- a-InGaZnO (In:Ga:Zn = 4:2:3), O atom (bonded to 2 In and 1 Ga at 1.84 to 2.13 Å), quenched structure 1, no defects: HSE06 on r2SCAN geometries (remark: such values missed their lab check; a learned potential made the glass) quadrupole coupling C_Q of ¹⁷O 4.96 MHz
- gas-phase ligand-exchange reaction IrF6 + Al(CH3)2Cl → IrClF5 + Al(CH3)2F: r2SCAN-D4//ωB97X-D3(BJ) (remark: not checked against measurements; strong spin-orbit coupling is left out) activation enthalpy at 298 K (from separated reactants, quartet path) -40.0 kJ/mol
- a 2-atom Bi cluster on Ru(0001), with a quarter layer of O in hcp hollows (2×2), unreacted with the surface: PBEsol (remark: the same calculation in r2SCAN+rVV10 missed its lab check) energy of the heaped or upright form less the flat-lying form 3.21 eV
- hydroxylated m-ZrO2(-111) slab carrying 4.5 bridging OH per nm², reaction O-H* + HfCl4 → O-HfCl3* + HCl, supercell area 1.33 nm², p_gas = 10 Pa: transition-state theory on r2SCAN+rVV10 (remark: this method missed its lab check on sticking probabilities; a higher saddle may lie on the way; an unconfirmed saddle; includes a rearrangement of the surface; the saddle covers only part of the step; the saddle may be that of another motion; with estimated vibrations) Arrhenius activation energy of the reaction from the adsorbed state (250 °C) 1.11 eV, log10 of the prefactor of the reaction from the adsorbed state in s⁻¹ (250 °C) 13.2, log10 of the rate constant of the reaction from the adsorbed state in s⁻¹ (250 °C) 2.5
- SH⁻ formation from gaseous SiCl3(SH) by electron-induced ion-pair dissociation, leaving SiCl3⁺: CCSD(T)//ωB97X-D3(BJ) (remark: not checked against measurements) thermochemical threshold energy at 0 K 9.40 eV
- aqueous conversion of [Ni(NH3)4(H2O)2]²⁺ (octahedral, triplet) to [Ni(NH3)4]²⁺ (square planar, singlet), mass-balanced with liquid-phase water: ωB97M-V/SMD//B3LYP-D4 with no outer waters (remark: not checked against measurements) standard Gibbs energy change at 25 °C 52.1 kJ/mol
- gas-phase ligand-exchange reaction RhCl3 + BH3 → RhHCl2 + BH2Cl: ωB97M-V//ωB97X-D3(BJ) (remark: not checked against measurements; a ground state's spin is unsure; part of the path wasn't followed, so the barrier may be higher) transition-state enthalpy at 298 K (relative to the separated reactants, triplet path) -62.8 kJ/mol
- the gas-phase ion-pair formation e⁻ + WO2(OEt)2 → WO2(OEt)⁻ + OEt⁺ (rearranged) + e⁻: r2SCAN-D4//ωB97X-D3(BJ) (remark: not checked against measurements) thermochemical threshold energy at 0 K 9.15 eV